DFT results

Crystal  Space group  Case  Theory  Result
rock-salt InN  Fm-3m  +0.8% uniaxial strain along [001]  DFT-PBE  total energy per atom referenced to zero strain 0.419 meV atom⁻¹; uniaxial stress (tension positive) 1.380 GPa
ordered Sn<sub>1.5</sub>Ge<sub>0.5</sub>SiN<sub>4</sub>  Pm, monoclinic  -0.75% uniaxial strain along [010]  PET-OMat-S (machine-learned potential)  total energy per atom referenced to zero strain 0.653 meV atom⁻¹; uniaxial stress (tension positive) -2.122 GPa
GeSi3  Fmm2  -1.5% uniaxial strain along [001], other dimensions held  SevenNet-l3i5 (machine-learned potential)  total energy per atom referenced to zero strain 1.811 meV atom⁻¹; uniaxial stress (tension positive) -1.750 GPa
ordered Sn<sub>0.3</sub>Ge<sub>0.4</sub>Si<sub>0.3</sub>  Cm, monoclinic  -2% biaxial strain in the (001) plane  MACE-MPA-0 (machine-learned potential)  total energy per atom referenced to zero strain 5.578 meV atom⁻¹; avg. in-plane stress (+ = tension) -1.776 GPa